| Compound | Symmetry | Method | Result |
|---|---|---|---|
| Na3Eu3Bi2Sb | #189 | r2SCAN+rVV10 | magnitude of m_s(Eu) with SOC 6.94 μB |
| Ba2Mg3ZnSn4 | P-4m2 | r2SCAN | absorption cross section per particle volume (C_abs/V) for a small sphere immersed in water, 400 to 700 nm 11 μm²/μm³; absorption cross section per particle volume (C_abs/V) for a small sphere immersed in water, 700 to 1350 nm 7.3 μm²/μm³ |